Simulation summary

C$_6$Ca$_3$P$_2$ in No. 164 | r2SCAN meta-GGA | heat of formation -0.5 eV/atom
PdPtSe2 in Pmmm | vdW-DF-cx | heat of formation -0.2 eV/atom
vanadium monoxide in No. 63 | r2SCAN meta-GGA | heat of formation -2.2 eV/atom; vs measured: VO (Fm-3m): formation enthalpy -100 kcal/mol, or -2.17 eV/atom (298 K)
monoclinic Cu<sub>2</sub>Si<sub>2</sub>As<sub>3</sub>P in P2<sub>1</sub>/m, monoclinic | r2SCAN meta-GGA | heat of formation 0.0 eV/atom
As$_6$Cd$_5$Si$_2$ in No. 19 | r²SCAN+rVV10 | heat of formation -0.1 eV/atom
lithium oxide in No. 224 | r2SCAN meta-GGA | heat of formation -1.7 eV/atom; vs measured: Li2O (Fm-3m): formation enthalpy -596 kJ/mol (298 K)
orthorhombic SmNiGe<sub>3</sub> in Cmmm, No. 65 | r2SCAN meta-GGA | heat of formation -0.6 eV/atom
Sr3Bi4O9 in Cc | HSE06 hybrid DFT | heat of formation -1.7 eV/atom
AgNaS$_3$Si in No. 9 | revTPSS | heat of formation -0.7 eV/atom
La4NdRu4As2P2O6 in I4/mmm | DFT (PBEsol) | heat of formation -2.2 eV/atom
Cu$_2$LuO$_4$ in No. 15 | r²SCAN+U | heat of formation -1.9 eV/atom
pyrochlore yttrium iridate | r2SCAN meta-GGA | heat of formation -2.3 eV/atom
As$_4$CdGa$_2$Sn in No. 121 | r²SCAN+rVV10 | heat of formation -0.3 eV/atom
AsB$_2$P in No. 115 | HSE06 hybrid DFT | heat of formation -0.3 eV/atom
AlNb$_3$Ti$_4$ in No. 229 | r2SCAN meta-GGA | heat of formation -0.1 eV/atom
brownmillerite-type dicalcium aluminate | r2SCAN meta-GGA | heat of formation -3.3 eV/atom; vs measured: Ca2Al2O5 (phase not stated): formation enthalpy -704 kcal/mol (298 K)
Rb2GaAlSn4 in P21 | r2SCAN meta-GGA | heat of formation -0.2 eV/atom
Ba3Lu4O9 in R32 | r2SCAN meta-GGA | heat of formation -3.5 eV/atom
Mo3Se4 in R-3 | r²SCAN+rVV10 | heat of formation -0.6 eV/atom
Fe$_2$MnO$_5$ in No. 58 | r²SCAN+U | heat of formation -1.7 eV/atom
AlRu$_3$Sc$_4$ in No. 229 | r2SCAN meta-GGA | heat of formation -0.6 eV/atom
AlNiO$_2$ in No. 166, treated as non-magnetic | r²SCAN+U | heat of formation -2.2 eV/atom
GeRhTe in No. 61 | r2SCAN meta-GGA | heat of formation -0.5 eV/atom
AlMgSbTe in No. 160 | r²SCAN+rVV10 | heat of formation -0.6 eV/atom